Fe3Bi [#221] by r²SCAN → volume 15.4 Å³/atom
CHP [#107] by r2SCAN+D4 → energy of formation 0.83 eV/atom
K2TiS3 [#12] by r²SCAN → density 2.59 g/cm³, energy above competing phases 112 meV/atom, cohesive energy 4.03 eV/atom
MnHf3CN3 [#221] by r²SCAN → volume 11.6 Å³/atom
WSbO5F [#9] by PET-OMAD, Reuss's bound at 300 K (on a structure that the potential relaxed and DFT didn't) → Reuss bulk modulus at 300 K by a learned potential 89 GPa
SrNiO3 [Pm-3m] by r²SCAN → volume 10.9 Å³/atom
Al2AsP [I-42d] by HSE → calculated least direct gap 2.15 eV, density 3.06 g/cm³, energy above competing phases 4 meV/atom
VOF3 [#25] by r2SCAN+D4 → net moment 0.00 μB/atom
HfFeSb [#216] by r²SCAN → net moment 0.33 μB/atom
NaTl2FeO6 [P21/c] by r2SCAN+U → calculated band gap 1.13 eV
NaBaCdAs2 [#47] by HSE → net moment 0.00 μB/atom
Mg7Ni2O10 [#123] by r²SCAN → volume 9.4 Å³/atom
LiThON [#166] by r²SCAN → energy of formation -2.30 eV/atom
Rb2TaNF4 [#99] by r2SCAN+rVV10 → calculated band gap 2.68 eV
NiAlF6 [#14] by r2SCAN+U (remark: the magnetic order is undecided) → largest atomic moment 0.97 μB, magnetisation 0.14 T, lead of parallel spins over the best other order 0.0 meV per magnetic atom
Eu2IrPt [Amm2] by r2SCAN+U, with Eu²⁺ and U = 5 eV → position of the lowest empty 4f level by r2SCAN+U 9.4 eV, position of the highest filled 4f level by r2SCAN+U -0.7 eV